{"formula": "C_i at the asymmetric Σ27 GB of fcc Cu, (1 -4 1)/(-11 -4 5), θ = 35.4°", "case": "stability rank 59 (of 65 sites, from the most stable down) by ML interatomic potential, 1.23 solute atoms per nm² of area", "xc": "DFT (PBEsol)", "remark": "not checked against measurements", "segregation energy from its most stable site in bulk Cu (negative if bound) [eV]": -0.14}